r²SCAN predicts that elpasolite K₂LiAlH₆ has an energy of formation of -0.36 eV per atom.
PBEsol predicts that MgCu₄Bi (F-43m) has an energy of formation of -0.03 eV per atom.
r²SCAN gives Bi₃SbW₂O₁₂ (Cm) (remark: doubtful: it includes the strain energy of another functional's geometry) an energy of formation of -1.82 eV per atom.
MACE-MPA-0 (machine-learned potential) predicts that Sr₅Nb₄O₁₅ (P-3m1) has an energy of formation of -3.01 eV per atom.